According to HSE06-D3(BJ)//r2SCAN+rVV10 with a ωB97M-V cluster correction, the etch step (*O)3SiF + HBr(g) → (*O)2SiBrF + *OH (HBr breaking the Si-O back bond) on amorphous SiO2 with 4.1 OH per nm² (at the Si that starts bonded to F at 1.56, O at 1.61, O at 1.62 and O at 1.63 Å, whose 1.63 Å bond breaks, 1.45 nm² cell) (remark: r2SCAN+rVV10 missed its lab check on barriers; one patch of a glass that a learned potential made; one site of one small amorphous model; the surface is metastable, as it has a lower form) has a barrier height ΔE‡ above the adsorbed pre-reaction complex of 1.33 eV, an energy of the transition state with respect to the infinitely separated reactants of 0.77 eV and a back-reaction barrier of 1.60 eV.